{"compound": "Pd4Au6Po4Te7", "space_group": "P-3m1, No. 164", "method": "r2SCAN, intrinsic part, bands filled at 300 K", "spin Hall conductivity in r2SCAN [ħ/e S/cm]": 924, "spin Hall conductivity in r2SCAN with the spin along its own flow [ħ/e S/cm]": 125}
{"compound": "TlAlTe2", "space_group": "I4/mcm", "system": "(110) surface", "method": "r2SCAN+rVV10", "remark": "may be polar", "surface energy [J/m²]": 0.6}
{"compound": "Sc6SbS4", "space_group": "Cmcm", "method": "r2SCAN, with independent particles", "film's extinction coefficient k at 365 nm": 1.33, "film's refractive index n at 365 nm": 2.02}
{"compound": "germanium disulphide (GeS2)", "space_group": "P42/nmc, No. 137", "method": "a fit to the RPA's screening (on r2SCAN's bands)", "inverse range of the screening [Å⁻¹]": 1.26}
{"compound": "CaBi3Ge3As5O24", "space_group": "P3, No. 143", "method": "DFT (r2SCAN)", "shear modulus [GPa]": 74, "Young's modulus [GPa]": 191}
{"compound": "La3CuO6(110) slab", "space_group": "P2/m, No. 10", "method": "r2SCAN+U+rVV10", "ionization potential [eV]": 5.5}
{"compound": "Li3GaGe2", "space_group": "Cmcm", "system": "(010) surface", "method": "r2SCAN+rVV10", "work function [eV]": 3.0}
{"compound": "Al2TeO6(11-20) slab", "space_group": "P-31m, No. 162", "method": "DFT (r2SCAN)", "surface energy [J/m²]": 1.6}
{"compound": "CaLaY2", "space_group": "R-3m, No. 166", "method": "DFT (r2SCAN)", "remark": "the magnetic order is undecided", "net moment [μB per atom]": 0.1}
{"compound": "Lu2Sc4SiS5(131) slab", "space_group": "C2/m, No. 12", "method": "DFT (r2SCAN)", "work function [eV]": 2.9}
{"compound": "cubic barium metastannate", "method": "hybrid DFT (HSE06)", "energy of formation [eV per atom]": -2.3}
{"compound": "Y5Sn2Se5", "space_group": "I4/mmm, No. 139", "method": "DFT (r2SCAN)", "volume [Å³ per atom]": 25}
{"compound": "Li4La3Pt4(121) slab", "space_group": "Immm, No. 71", "method": "DFT (r2SCAN)", "work function [eV]": 3.1}
{"compound": "Fe2CrTi2O8", "space_group": "Pc, No. 7", "method": "r2SCAN+U", "remark": "the magnetic order is undecided", "largest atomic moment [μB]": 3.92, "magnetisation [T]": 0.26, "lead of parallel spins over the best other order [meV per magnetic atom]": -64}
{"compound": "NaVCl6(101) slab", "space_group": "C2/c, No. 15", "method": "r2SCAN+rVV10", "remark": "perhaps lowered by a distortion", "surface energy [J/m²]": 0.2}
{"compound": "Cs2ZnSnTe4", "space_group": "I-42m", "system": "temperature: 300, mass of: Cs, mass: 204.4", "method": "Boltzmann equation in r2SCAN+rVV10, with Cs's mass set to 204.4", "mean lattice thermal conductivity at 300 K by the Boltzmann equation in r2SCAN, with one element's mass changed [W/(m K)]": 1.07, "lattice thermal conductivity in its best direction at 300 K by the Boltzmann equation in r2SCAN, with one element's mass changed [W/(m K)]": 1.84, "lattice thermal conductivity in its worst direction at 300 K by the Boltzmann equation in r2SCAN, with one element's mass changed [W/(m K)]": 0.69, "ratio of the best direction's lattice thermal conductivity to the worst's at 300 K by the Boltzmann equation in r2SCAN, with one element's mass changed": 2.68, "mean lattice thermal conductivity with one isotope of each element at 300 K by the Boltzmann equation in r2SCAN, with one element's mass changed [W/(m K)]": 1.09, "mean width of the phonons, as a share of their frequency, at 300 K by the Boltzmann equation in r2SCAN, with one element's mass changed [%]": 2.59}
{"compound": "Ag2InAlO4", "space_group": "P-3m1, No. 164", "method": "DFT (r2SCAN)", "lattice thermal conductivity in its best direction at 300 K by the Boltzmann equation in r2SCAN [W/(m K)]": 18.08}
{"compound": "InSCl", "space_group": "Pbca, No. 61", "method": "hybrid DFT (HSE06)", "computed band gap [eV]": 3.6}
{"compound": "YAlS3", "space_group": "Pnma, No. 62", "method": "DFT (r2SCAN)", "energy of formation [eV per atom]": -1.8}
{"compound": "SrLaRu2O6(011) slab", "space_group": "Pmn21, No. 31", "method": "DFT (r2SCAN)", "surface energy [J/m²]": 1.4}
{"compound": "CdZnP4", "space_group": "C2221, No. 20", "method": "HSEsol", "volume [Å³ per atom]": 18}
{"compound": "LiAg2Ge", "space_group": "Fm-3m, No. 225", "method": "DFT (r2SCAN)", "root-mean-square Fermi velocity [10⁵ m/s]": 10.98, "plasma frequency along a [eV]": 6.81, "plasma frequency along b [eV]": 6.81, "plasma frequency along c [eV]": 6.81}
{"compound": "Cs2InSnF6", "space_group": "Fm-3m, No. 225", "method": "DFT-PBEsol", "bulk modulus [GPa]": 51}
{"compound": "LaCuO3", "space_group": "C2/m", "method": "r2SCAN+U", "remark": "the magnetic order is undecided", "largest atomic moment [μB]": 0.26, "magnetisation [T]": 0.08, "size of the spin polarisation at Fermi level [%]": 74, "lead of parallel spins over the best other order [meV per magnetic atom]": 3}